Simulation summary

tetragonal Ba$_4$PBiO(100) slab (space group I4mm, No. 107), thickness t = 10.2 Å / HISS+SOC / electron affinity 1.5 eV
tetragonal MgHfPt$_2$Bi$_2$(110) slab (space group I-42d, No. 122), thickness t = 4.6 Å / r2SCAN meta-GGA (remark: doubtful: it includes the strain energy of another functional's geometry) / surface energy 1.0 J/m²
cubic ZrNbV$_4$ (space group F-43m, No. 216), tantalum replacing vanadium ($\mathrm{Ta_{V}}$), substitution level 1/16 / r2SCAN+rVV10 (remark: doubtful: it includes the strain energy of another functional's geometry) / substitution energy 0.1 eV
orthorhombic Ti$_4$C$_3$O (space group Cmmm, No. 65), boron replacing carbon ($\mathrm{B_{C}}$) (site 2 of 2), substitution level 1/12 / r2SCAN meta-GGA / lattice constant a 6.138 Å / lattice constant b 8.630 Å / lattice constant c 3.047 Å / mean distance from the doped site to its 6 nearest neighbours 2.188 Å / change in volume per atom 0.688 %
orthorhombic TlGeI$_3$ (space group Pnma, No. 62) / r2SCAN meta-GGA / volume 38 Å³ per atom
La2Pd3TiGe4 (space group P-4m2) / r2SCAN+rVV10 / density of states within about 0.4 eV of the Fermi level 0.453 states/eV per atom
tetragonal Sc$_4$Zr$_5$ (space group I4/mmm, No. 139) / r2SCAN meta-GGA / lattice constant a 9.697 Å / lattice constant c 4.561 Å
monoclinic Ti$_2$V$_2$C$_3$(010) slab (space group C2/m, No. 12), thickness t = 6.0 Å / r2SCAN meta-GGA (remark: doubtful) / work function 3.5 eV